DFT results

| compound | space group | system | theory | highest r2SCAN+U+V on-site magnetic moment [μB] |
|---|---|---|---|---|
| Li2VS2 | P-3m1 | element: V | r2SCAN+U+V (U and V by linear response) | 2.57 |